Within PBEsol ΔSCF on r2SCAN+rVV10 geometries, a C atom (in C9H10O3Ru; bonded to O, and to 3 Ru of the surface) of reacted tricarbonyl(2,3-dimethylbutadiene)ruthenium (split into C8H10O2Ru (on Ru) and CO (on Ru)) on clean Ru(0001) (coverage = 0.99/nm2) (remark: not checked against measurements; other products may be lower) is found to have a shift in carbon 1s binding energy, after adding the work function of the surface without adsorbates, from that of carbon bonded to oxygen and ruthenium in Ru(dmbd)(CO)3 vapor of -2.83 eV.

A C atom (bonded to 3 H and Zn; one of 2 alike) of intact adsorbed ZnMe2 on amorphous InGaZnO4 with 6.9 OH per nm² (coverage 0.86 per nm²) was studied in r2SCAN ΔSCF on r2SCAN+rVV10 geometries (remark: not checked against measurements; one small patch, and a learned potential made the glass; the surface is metastable, as it has a lower form), where its core-level C 1s binding-energy shift (relative to C bonded to 3 H and Zn in gaseous ZnMe2) equals -1.49 eV, its initial-state part of the C 1s shift (relative to C bonded to 3 H and Zn in gaseous ZnMe2) equals -0.30 eV and its final-state (screening) part of the C 1s shift (relative to C bonded to 3 H and Zn in gaseous ZnMe2) equals -1.19 eV.

A C atom (bonded to 3 H and N; one of 8 alike) of intact adsorbed Hf(NMe2)4 on clean Rh(111) (coverage = 1.01/nm2) was studied in r2SCAN ΔSCF on r2SCAN+rVV10 geometries (remark: not checked against measurements), where its BE(C 1s) + Φ(adsorbate-free surface) − BE(C 1s, C bonded to 3 H and N in Hf(NMe2)4 gas) equals -0.31 eV, its C 1s XPS binding energy shift due to initial-state effects, relative to C attached to 3 H and N in TDMAH vapor, with the surface's pre-adsorption work function added equals 2.02 eV and its final-state (screening) part of the C 1s shift (relative to C bonded to 3 H and N in gaseous Hf(NMe2)4, after adding the adsorbate-free surface's work function) equals -2.33 eV.

A C atom (in C2H5; bonded to 2 H and C, and to 2 Mo of the surface) of reacted GaEt3 (split into C4H10Ga (on O) and C2H5 (on Mo)) on Mo(110), with half a layer of O in threefold hollows (2×1) (coverage 0.89 per nm²) was studied in RPBE ΔSCF on r2SCAN+rVV10 geometries (remark: not checked against measurements; other products may be lower), where its core-level C 1s binding-energy shift (relative to C bonded to 2 H, C and Ga in gaseous GaEt3, after adding the adsorbate-free surface's work function) equals -0.88 eV.